Compound  Symmetry  Functional  Result
Zr₂SnGeO₈  I4̄2m  MACE-MPA-0 (machine-learned potential)  single-crystal elastic constant C44 40.87 GPa; maximum zone-centre phonon frequency ω_max of the modelled cell 700.0 1/cm; Poisson's ratio νH in the Hill approximation 0.353; longitudinal wave velocity of the polycrystalline aggregate 6.910 km/s; isotropic aggregate VS 3.289 km/s; Debye temperature from elastic constants 491.3 K
InGaSeTe  R3m  SevenNet-0+D3(BJ) (machine-learned potential)  single-crystal elastic constant C44 5.04 GPa; Poisson's ratio νH in the Hill approximation 0.334
Tl₃Cl₂I  P6̄m2  MACE-MPA-0 (machine-learned potential)  single-crystal elastic constant C44 6.42 GPa
Nb₆CN₂  P3̄1m  PET-OMat-S (machine-learned potential)  single-crystal elastic constant C44 115.2 GPa; maximum zone-centre phonon frequency ω_max of the modelled cell 628.3 1/cm; Poisson's ratio νH in the Hill approximation 0.317; longitudinal wave velocity of the polycrystalline aggregate 6.761 km/s; isotropic aggregate VS 3.498 km/s; Debye temperature from elastic constants 484.1 K
MnNi₄  I4/mmm  PET-OMat-S (machine-learned potential)  single-crystal elastic constant C44 133.1 GPa; Poisson's ratio νH in the Hill approximation 0.184; longitudinal wave velocity of the polycrystalline aggregate 5.213 km/s; isotropic aggregate VS 3.243 km/s; Debye temperature from elastic constants 481.6 K
PtNiGeSi  P4mm  PET-OMat-S (machine-learned potential)  single-crystal elastic constant C44 58.19 GPa
Li₂GaPTe  P4/mmm  SevenNet-0 (machine-learned potential)  single-crystal elastic constant C44 10.59 GPa; Poisson's ratio νH in the Hill approximation 0.312
FeCoPtNi  P4mm  PET-OMat-S (machine-learned potential)  single-crystal elastic constant C44 118.3 GPa; Poisson's ratio νH in the Hill approximation 0.285; longitudinal wave velocity of the polycrystalline aggregate 5.037 km/s; isotropic aggregate VS 2.764 km/s; Debye temperature from elastic constants 395.5 K